According to r2SCAN, Zn15PdO12S4 (P1) has a density of 5.38 g/cm³, an energy above competing phases of 143 meV/atom and a cohesive energy of 3.53 eV/atom.